First-principles data

the aqueous cleavage of the Si-Ge bond of SiF3-GeH3 (a cluster model of SiGe) by HF2⁻, 3 further explicit waters, etchant at 1 mol/L, associative path; ωB97M-V/SMD//B3LYP-D4 (remark: this method missed its lab check); reactant-complex free energy at 25 °C, referenced to the free reactants: 18.2 kJ/mol; relative Gibbs energy of TS1 (Si-F formation, 25 °C, separated reactants taken as zero): 20.1 kJ/mol; ΔG(INT1, adduct) at 25 °C relative to separated reactants: -13.4 kJ/mol; Gibbs free energy of TS2 (Si–F bond formation with H transfer) relative to the separated reactants at 25 °C: 2.7 kJ/mol; Gibbs free energy change from the separated reactants to the second intermediate, an adduct, at 25 °C: -13.3 kJ/mol; ΔG(separated reactants → Si-Ge cleavage TS3) at 25 °C: 23.9 kJ/mol
hydrolysis of the Si-Si bond in Si(SiH3)2(OH)-SiH3 (a cluster model of silicon) in aqueous solution, neat H₂O, associative path, 4 added explicit H₂O; r2SCAN-D4/SMD//B3LYP-D4 (remark: this method missed its lab check); reactant-complex free energy at 25 °C, referenced to the free reactants: 12.3 kJ/mol; Gibbs activation energy ΔG‡ of TS1 measured from the separate reactants (2 H transfers with formation of the Si-O bond, 25 °C): 78.9 kJ/mol; ΔG(INT1, adduct) at 25 °C relative to separated reactants: 78.9 kJ/mol; Gibbs free energy change from the separated reactants to the second intermediate, an adduct, at 25 °C: 90.5 kJ/mol; Gibbs energy of the third transition state relative to the separated reactants (Si-Si breaks and H transfer, 25 °C): 94.8 kJ/mol; Gibbs free energy of intermediate 3 (bond cleaved, new group on the central atom) relative to the separated reactants at 25 °C: 83.2 kJ/mol
the aqueous cleavage of the Si-N bond of Si(NH2)3-NHBH2 (a cluster model of SiBN) by acid hydrolysis with H3O⁺, 3 further explicit waters, etchant at 1 mol/L, associative path; ωB97M-V/C-PCM//B3LYP-D4 (remark: this method missed its lab check); reactant-complex free energy at 25 °C, referenced to the free reactants: -22.6 kJ/mol; relative Gibbs energy of TS1 (Si-O formation, 25 °C, separated reactants taken as zero): -1.6 kJ/mol; ΔG(INT1, adduct) at 25 °C relative to separated reactants: -28.4 kJ/mol; free energy of the second transition state (3 hydrogen transfers) with respect to the isolated reactants at 25 °C: -0.1 kJ/mol; Gibbs free energy change from the separated reactants to the second intermediate, an adduct, at 25 °C: -81.5 kJ/mol; ΔG of TS3 vs. separated reactants (Si-O bond forming, 2 H transfers, 25 °C): -16.7 kJ/mol
cleavage of the Ge–O bond by HF in water for the Ge(OH)3-OSiH3 cluster model of oxidized SiGe, 3 additional explicit H₂O, etchant at 1 mol L⁻¹, associative reaction path; LC-ωPBE-D3(BJ)/SMD//B3LYP-D4 (remark: this method missed its lab check); reactant-complex free energy at 25 °C, referenced to the free reactants: 24.3 kJ/mol; Gibbs activation energy ΔG‡ of TS1 measured from the separate reactants (2 H transfers with formation of the Ge-F bond, 25 °C): 38.1 kJ/mol; ΔG(INT1, adduct) at 25 °C relative to separated reactants: 24.6 kJ/mol; Gibbs free energy change from the separated reactants to the second intermediate, an adduct, at 25 °C: 26.6 kJ/mol; ΔG(separated reactants → Ge-O cleavage TS3) at 25 °C: 33.6 kJ/mol; ΔG of the product complex vs. separated reactants (25 °C): 26.6 kJ/mol
the aqueous cleavage of the Si-Br bond of SiH(SiH3)2-Br (a cluster model of silicon after a halogen's etch) by HF, 3 further explicit waters, etchant at 1 mol/L, direct path with no adduct; ωB97M-V/C-PCM//B3LYP-D4 (remark: this method missed its lab check); reactant-complex free energy at 25 °C, referenced to the free reactants: 30.9 kJ/mol; ΔG of the product complex vs. separated reactants (25 °C): -10.0 kJ/mol
Si nitride Si-N bond cleavage by OH⁻ (Si(NH2)F2-NH2 cluster, aqueous phase), 3 additional explicit H₂O, etchant at 1 mol L⁻¹, associative reaction path; ωB97M-V/C-PCM//B3LYP-D4 (remark: this method missed its lab check); reactant-complex free energy at 25 °C, referenced to the free reactants: 31.3 kJ/mol; ΔG at 25 °C from the separated reactants to the first transition state (Si–O bond formation with hydrogen transfer): 41.6 kJ/mol; ΔG(INT1, adduct) at 25 °C relative to separated reactants: -37.1 kJ/mol; Gibbs free energy change from the isolated reactants to the second transition state (hydrogen transfer) at 25 °C: -14.6 kJ/mol; Gibbs free energy change from the separated reactants to the second intermediate, an adduct, at 25 °C: -26.7 kJ/mol; Gibbs energy ΔG at 25 °C of transition state 3 (silicon–nitrogen bond cleavage accompanied by hydrogen transfer) referenced to infinitely separated reactants: -15.6 kJ/mol
Si–Si bond rupture in aqueous medium with F⁻ as the etching species (silicon represented by the cluster Si(SiH3)2(OH)–SiH3), 3 additional explicit H₂O, etchant at 1 mol L⁻¹, associative reaction path; DLPNO-CCSD(T)/CBS//B3LYP-D4 plus ωB97M-V/SMD solvation (remark: this method missed its lab check); reactant-complex free energy at 25 °C, referenced to the free reactants: 21.2 kJ/mol; relative Gibbs energy of TS1 (Si-F formation, 25 °C, separated reactants taken as zero): 53.7 kJ/mol; free energy ΔG of the reaction intermediate referenced to infinitely separated reactants (adduct, 25 °C): 49.0 kJ/mol; Gibbs energy ΔG of the second TS (silicon–silicon bond cleavage and hydrogen transfer) relative to the separate reactants at 25 °C: 74.4 kJ/mol; ΔG of the product complex vs. separated reactants (25 °C): -47.9 kJ/mol
the aqueous oxidation of the Si-Si bond of Si(SiH3)2(OH)-SiH3 (a cluster model of silicon) by H2SO5, 3 further explicit waters, etchant at 1 mol/L, its parts already together, multistep oxidation; PBE0-D3(BJ)/SMD//B3LYP-D4 (remark: this method missed its lab check); reactant-complex free energy at 25 °C, referenced to the free reactants: 10.2 kJ/mol; ΔG at 25 °C from the separated reactants to the first transition state (Si–O bond formation with hydrogen transfer): 77.4 kJ/mol; free energy ΔG of the reaction intermediate referenced to infinitely separated reactants (adduct, 25 °C): 75.0 kJ/mol; G_rel of TS2 (Si–O formation + Si–Si scission + O–O scission + H transfer, 25 °C, zero at isolated reactants): 85.3 kJ/mol; ΔG of the product complex vs. separated reactants (25 °C): -488.5 kJ/mol
wet-etch reaction in which aqueous F⁻ breaks the Si-H bond of a Si(SiH3)(SnH3)(OH)-H cluster modeling SiGeSn, 3 further explicit waters, etchant at 1 mol/L; ωB97M-V/C-PCM//B3LYP-D4 (remark: this method missed its lab check); reactant-complex free energy at 25 °C, referenced to the free reactants: 24.2 kJ/mol; ΔG of the product complex vs. separated reactants (25 °C): -44.7 kJ/mol
oxidative attack of the aqueous HO2⁻ ion on the Ge–Si bond of Ge(OSiH3)2(SiH3)-SiH3 (a model cluster for SiGe covered by its native oxide), explicit solvation by 3 extra waters, 1 molar etchant, oxidation in more than one elementary step; PBE0-D3(BJ)/SMD//B3LYP-D4 (remark: this method missed its lab check); reactant-complex free energy at 25 °C, referenced to the free reactants: 20.8 kJ/mol; relative Gibbs energy of TS1 (Si-O formation, 25 °C, separated reactants taken as zero): 28.0 kJ/mol; Gibbs free energy change from the isolated reactants to the first intermediate, in which the bond remains intact, at 25 °C: -12.2 kJ/mol; relative Gibbs free energy of intermediate 2 at 25 °C (bond broken and not replaced, separated reactants = 0): -17.7 kJ/mol; Gibbs energy of the third transition state relative to the separated reactants (Ge-O forms, O-O breaks and H transfer, 25 °C): 9.5 kJ/mol; ΔG of the product complex vs. separated reactants (25 °C): -437.1 kJ/mol
Si–N bond rupture upon H3PO4 attack on the silicon nitride model compound Si(NH2)2F-NHSiH3 in aqueous media, 6 additional explicit H₂O, etchant at 1 mol L⁻¹, associative reaction path; ωB97M-V/C-PCM//B3LYP-D4 (remark: this method missed its lab check); reactant-complex free energy at 25 °C, referenced to the free reactants: 2.8 kJ/mol; relative Gibbs energy of TS1 (Si-O formation, 25 °C, separated reactants taken as zero): 6.9 kJ/mol; ΔG(INT1, adduct) at 25 °C relative to separated reactants: -43.2 kJ/mol; Gibbs free energy change from the isolated reactants to the second transition state (hydrogen transfer) at 25 °C: -30.7 kJ/mol; Gibbs free energy change from the separated reactants to the second intermediate, an adduct, at 25 °C: -65.3 kJ/mol; free-energy change at 25 °C on going from the isolated reactants to the third transition state (formation of the Si-O bond): -26.4 kJ/mol
aqueous-phase rupture of the Zr–N linkage in Zr(OH)3-NHZr(OH)3, a molecular model of surface-oxidised zirconium nitride, by water alone, +3 explicit H2O, pure H2O, hydrolysis; PBE0-D3(BJ)/SMD//B3LYP-D4 (remark: this method missed its lab check; includes the metal's uptake of water; the metal may hold too few waters; forms with a further bridge, which can be much lower, were left out); reactant-complex free energy at 25 °C, referenced to the free reactants: -113.9 kJ/mol; ΔG of the product complex vs. separated reactants (25 °C): -163.5 kJ/mol